Simulation summary

* clean amorphous InGaZnO4 surface, surface In atom (bonded to 4 O, and to F of the adsorbate; 4.1 Å below the adsorbate-free surface's top heavy atom) beside reacted HF (split into F (on In and Zn) and H (on O)), adsorbed at a surface density of 0.86 × 10¹⁴ per cm²: r2SCAN ΔSCF on r2SCAN+rVV10 geometries (remark: its lab check passed, but had no case like this; one small patch, and a learned potential made the glass; other products may be lower) In 3d5/2 BE shift from the substrate signal 0.38 eV, initial-state component of the In 3d5/2 binding energy shift with respect to the substrate line 0.36 eV, final-state (screening) contribution to the In 3d5/2 binding energy shift from the substrate line 0.02 eV
* clean bixbyite In2O3(111) surface, surface In atom (bonded to 5 O, and to O of the adsorbate; 1.3 Å below the adsorbate-free surface's top heavy atom; one of 2 alike) beside reacted MoO2Cl2 (split into ClMoO2 (on In and O) and Cl (on In)), adsorbed at a surface density of 0.56 × 10¹⁴ per cm²: HSE06 ΔSCF on r2SCAN+rVV10 geometries (remark: its lab check passed, but had no case like this; other products may be lower) In 3d5/2 BE shift from the substrate signal 0.11 eV
* bare (110) face of InP, surface In atom (bonded to 3 P, and to Cl of the adsorbate; 0.4 Å below the adsorbate-free surface's top heavy atom; one of 2 alike) beside intact adsorbed HfCl4, adsorbed at a surface density of 0.68 × 10¹⁴ per cm²: HSE06 ΔSCF on r2SCAN+rVV10 geometries (remark: its lab check passed, but had no case like this) In 3d5/2 BE shift from the substrate signal 0.07 eV
* F-terminated amorphous Al2O3 (7.2 F nm⁻²), In atom (in C2H6In; bonded to 2 C, and to 2 F of the surface) of reacted InMe3 (split into C2H6In (on F) and CH3 (on Al)), adsorbed at a surface density of 0.90 × 10¹⁴ per cm²: HSE06 ΔSCF on r2SCAN+rVV10 geometries (remark: not checked against measurements; one small patch, and a learned potential made the glass; the surface is metastable, as it has a lower form; other products may be lower) core-level shift (CLS) of In 3d5/2 relative to indium coordinated by 3 C in a free trimethylindium molecule 1.96 eV
* CH3-functionalized a-SiO2 with 4.1 Si-CH3 sites per nm², In atom (in C2H6In; bonded to 2 C, and to O of the surface) of reacted InMe3 (split into C2H6In (on O) and CH3 (on Si)), adsorbed at a surface density of 0.69 × 10¹⁴ per cm²: PBEsol ΔSCF on r2SCAN+rVV10 geometries (remark: not checked against measurements; one small patch, and a learned potential made the glass; other products may be lower) core-level shift (CLS) of In 3d5/2 relative to indium coordinated by 3 C in a free trimethylindium molecule -0.03 eV